DFT results

DFT (PBEsol) run on Co₂Ni₂Cu₃ (Cm) finished: volume per atom = 11 Å³ per atom
r2SCAN meta-GGA run on Hf2RuZn (P4/mmm), (110) surface, 6.8 Å film finished: calculated E_g = 0.0 eV
r2SCAN+rVV10 run on SrPdPt₂O₆ (Cmmm), Bi-on-Pd substitution, 1/4 substitution finished: calculated largest E_g near the Fermi energy = 0.377 eV
r2SCAN meta-GGA run on HfPtS4 (P-3m1), neutral Pt vacancy, 24-atom cell, from the pure elements (remark: doubtful: it includes the strain energy of another functional's geometry) finished: formation energy = 4.1 eV
r2SCAN meta-GGA run on Nb₂MnFe₂Al (Cmcm) finished: bulk modulus K = 176 GPa
HISS run on Na₂ThAg₂Se₄ (C2/m), (001) surface plane, 20.8 Å thick film finished: calculated E_g = 2.4 eV
r2SCAN+rVV10 run on Fe₄PtPd₃ (Cmmm), neutral Pd vacancy (site 1 of 3), 32-atom cell, μ_i = μ_i(pure element) (remark: doubtful: it includes the strain energy of another functional's geometry) finished: formation energy = 2.3 eV
HSE06 hybrid DFT run on CuPtF6 (P-1) (remark: doubtful) finished: calculated largest E_g near the Fermi energy = 3.574 eV
PBEsol+D3(BJ) run on ordered InP₀.₇₅As₀.₂₅ (R3m), (11-20) surface plane, 10.5 Å thick film (remark: doubtful: it includes the strain energy of another functional's geometry) finished: surface energy γ = 0.9 J m-2
DFT (PBEsol) run on GaAl₆PAs₆ (R3m), neutral P self-interstitial, 42-atom cell, μ_i = μ_i(pure element) finished: formation energy = 2.4 eV
r2SCAN+D3(BJ) run on Sn₃Si₆C (Imm2), (010) surface plane, 3.9 Å thick film finished: E_vac − E_CBM = 4.7 eV
r2SCAN+D3(BJ) run on orthorhombic ZnSiN₂ (Pna2₁), Rh-on-Zn substitution, 1/8 substitution finished: substitution energy E_sub = 3.6 eV
WC run on Ru₂RhAl₃ (P4/mmm), (110) surface plane, 4.2 Å thick film finished: DOS within ~0.2 eV of E_F = 1.123 states/eV per atom
DFT-LDA run on Cu₁₂InGaSn₂ (P-6m2) finished: calculated E_g = 0.0 eV
HSE06 hybrid DFT run on Cs₂LiPO₄ (Cmc2₁), neutral Li vacancy, supercell size: 32 atoms finished: calculated largest E_g near the Fermi energy = 5.829 eV, calculated energy of the lowest unoccupied state relative to the highest occupied state = 0.123 eV, total magnetization of the cell = 1 Bohr magnetons, highest spin magnetic moment among all atomic sites = 0.304 Bohr magnetons
HSE12 run on AuCu₃Al₂ (C2/c), neutral Al on the Cu site (next to 6 Al, 2 Au and 4 Cu), supercell size: 48 atoms finished: DOS within ~0.4 eV of E_F = 0.185 states/eV per atom
MACE-MPA-0 (machine-learned potential) run on Rb₂KTa₂NbO₉ (P3m1) finished: Debye temperature Θ_D from the average sound velocity = 323.2 K
DFT (PBEsol) run on CaRu₄Sn₆ (I-42m), Al-on-Sn substitution (site 1 of 2), 1/18 substitution finished: DOS within ~0.4 eV of E_F = 0.764 states/eV per atom
EAM (force field) run on Fe₅CoPd₃Pt (Pmm2) finished: aggregate shear-wave velocity V_S = 2.161 km s⁻¹, Debye temperature Θ_D from the average sound velocity = 309.1 K
DFT (PBEsol) run on MgCdZnSe₃ (Imm2), (010) surface plane, 6.2 Å thick film finished: calculated minimum direct energy gap = 1.831 eV
HSE06 hybrid DFT run on InAl₂B₂As₅ (P1), neutral B on the Al site (site 1 of 2), supercell size: 30 atoms finished: calculated largest E_g near the Fermi energy = 0.967 eV, calculated energy of the lowest unoccupied state relative to the highest occupied state = 0.967 eV
N12 run on Ti₂BrCl₃I₂ (Pm) (remark: doubtful: it includes the strain energy of another functional's geometry) finished: formation energy referenced to the Cmcm phases of TiBr₂I and TiCl₂I = -2.972 meV/atom
DFT (PBEsol) run on Rb₂LiCrBr₆ (P-3m1), (10-10) surface plane, 18.9 Å thick film finished: total magnetic moment per atom = 0.3 μ_B/atom
DFT (PBEsol) run on YCuSe₂ (P2₁/c), La-on-Y substitution, 1/8 substitution finished: substitution energy E_sub = -0.3 eV
DFT (PBEsol) run on NbWAl₆ (C2/m) finished: E_form = -0.3 eV/atom
r2SCAN+D3(BJ)-ATM run on TiPd₂Au₄ (C2/m), W-on-Ti substitution, 1/4 substitution finished: DOS within ~0.4 eV of E_F = 0.425 states/eV per atom
r2SCAN meta-GGA run on CaPdAgSi₂ (I-4m2), (100) surface plane, 8.4 Å thick film (remark: doubtful) finished: DOS within ~0.2 eV of E_F = 0.466 states/eV per atom
SG4 run on Nb₂V₃Al (P6₃/mmc), (10-10) surface plane, 4.2 Å thick film (remark: doubtful: it includes the strain energy of another functional's geometry) finished: surface energy γ = 2.8 J m-2
r2SCAN meta-GGA run on Sc₂CS (P6₃/mmc), (11-20) surface plane, 5.1 Å thick film finished: IP = 4.0 eV
r2SCAN meta-GGA run on NbNiSi (Pnma) finished: length of lattice vector a = 6.214 Å, cell length b = 3.670 Å, lattice constant c = 7.048 Å, calculated density = 7.426 g cm⁻³, mean nearest-neighbour (NN) spacing = 2.400 Å, average distance from Nb to its 11 nearest neighbors = 2.749 Å
SCAN+rVV10 run on Bi₃Se₃O (P6₃/m), Cl-on-O substitution, 1/4 substitution (remark: doubtful: it includes the strain energy of another functional's geometry) finished: substitution energy E_sub = 1.1 eV
PBEsol0 run on Cd2STe (Cm) finished: calculated E_g = 1.3 eV